Simulation summary

| formula | symmetry | system | method | energy of formation [eV/atom] | experiment |
|---|---|---|---|---|---|
| Ca2NiOsO6 | P21/c | - | DFT (r2SCAN) | -2.09 | - |
| LiMgAlH6 | P42nm | - | DFT (r2SCAN) | -0.24 | LiMgAlH6 (P321): formation enthalpy = -186.4 kJ/mol |
| KZnSb5O12 | R-3m | - | DFT (r2SCAN) | -1.32 | - |
| Cu7O8 | Cmmm | - | DFT (r2SCAN) | -0.68 | - |
| Li2Ba2LaN3 | P3m1 | - | rev-vdW-DF2 | -0.74 | - |
| Pt5P2 | C2/c | nonmagnetic calculation | DFT-PBE | -0.32 | - |
| Sr2Sc6O3 | I4/mmm | - | DFT (r2SCAN) | -1.30 | - |
| TmCuSn | F-43m | - | DFT-PBE | -0.59 | - |
| CuHg3Te4 | P-43m | - | DFT (r2SCAN) | -0.15 | - |
| Cs2YF5 | P4/mmm | - | DFT (r2SCAN) | -3.67 | - |
| La2MnGaO6 | C2/m | - | r2SCAN+U | -3.02 | - |
| Prussian blue analogue K2NiFe(CN)6 | - | - | DFT (r2SCAN) | -0.13 | - |
| VMnAs | Amm2 | - | DFT (r2SCAN) | -0.39 | - |
| Na2TeO3 | P31 | - | DFT-PBE | -1.43 | Na2TeO3 (P21/c): formation enthalpy = -1003 kJ/mol, or -1.733 eV/atom |
| UIrGe2 | Immm | - | DFT-PBE | -0.45 | - |
| PI3 | P63 | - | r2SCAN+D4 | -0.06 | formation enthalpy = -10.9 kcal/mol (298 K, relative to white phosphorus) |